DFT results

Zn₂Au₃Ba₃ (space group Cmcm)
functional: r²SCAN
occupation n_5p per Ba atom: 6.0
centroid of the occupied Ba 5p PDOS (EF = 0): -14.17 eV
occupation n_5d per Au atom: 9.8
centroid of the occupied Au 5d PDOS (EF = 0): -4.64 eV
occupation n_3d per Zn atom: 10
centroid of the occupied Zn 3d PDOS (EF = 0): -7.62 eV

Pr₅B₂C₅ (space group P4/ncc)
functional: r²SCAN
occupation n_5d per Pr atom: 1.9
occupation n_2p per B atom: 2.3
occupation n_2p per C atom: 3.3
centroid of the occupied C 2p PDOS (EF = 0): -2.65 eV